| Crystal | Symmetry | Case | lab value | Method | Remark | Magnetic moment [μ_B/atom] |
|---|---|---|---|---|---|---|
| Tl2VCS | P-6m2 | - | - | DFT (r2SCAN) | - | 0.21 |
| ZnMn2S4 | Fd-3m | - | - | DFT-PBEsol | - | 0.58 |
| TiCoGe | P-62m | - | - | DFT (r2SCAN) | - | 0.13 |
| Ga3FeO6 | R3 | - | - | SCAN | - | 0.50 |
| FeSe | P6_3/mmc | (11-20) facet, 3.7-Å-thick slab | - | DFT-PBEsol | doubtful | 0.46 |
| rutile VO2 | P42/mnm | - | - | PW91 | - | 0.33 |
| beta-FeB | Pnma | - | saturation moment per atom = 0.56 μB (extrapolated to 0 K) | DFT-PBEsol | - | 0.59 |
| α-Ti3O5 | - | - | - | DFT-PBEsol | - | 0.20 |
| NiFe | P-6m2 | - | Fe0.5Ni0.5 (alloy, Fm-3m): saturation moment per atom = 1.56 μB (single crystal, 300 K, disordered, volume magnetization) | DFT-PBEsol | - | 1.52 |
| Ti2CrN3 | Immm | - | - | HSEsol | - | 0.32 |
| MnPtAs | F-43m | (110) facet, 10.5-Å-thick slab | - | DFT-PBE | - | 1.33 |
| VFeB2 | Amm2 | (010) surface, 4.5 Å film | - | DFT-PBE | - | 0.39 |